DFT results

Q: What does SCAN give for HfB₂ (P6/mmm) (on the lattice of TiB2)?
A: The calculated E_gap is 0.00 eV.
In the lab, unstrained HfB2 (phase not stated) shows a band gap of 0 eV (metallic, no gap).

Q: What does B3LYP give for KTcSe₄ (I4₁/a) (remark: doubtful)?
A: The calculated E_gap is 0.87 eV.